Computed values

rubidium tetraperoxotantalate [I4̄2m], 300 K | DFT (r2SCAN) | frequency at 90% cumulative lattice thermal conductivity: 122 cm^-1
Na₂PdC₂ (sodium palladium carbide) [P3̄m1], 300 K | DFT (r2SCAN) | frequency at 90% cumulative lattice thermal conductivity: 382 cm^-1
N₁₂P₆SZn₄ [I4̄3m], 300 K | DFT (r2SCAN) | frequency at 50% cumulative lattice thermal conductivity: 63 cm^-1 | frequency at 90% cumulative lattice thermal conductivity: 132 cm^-1
Sr₄Zn₆F₁₉ (strontium zinc fluoride) [I23], 300 K | DFT (r2SCAN) | frequency at 50% cumulative lattice thermal conductivity: 46 cm^-1 | frequency at 90% cumulative lattice thermal conductivity: 113 cm^-1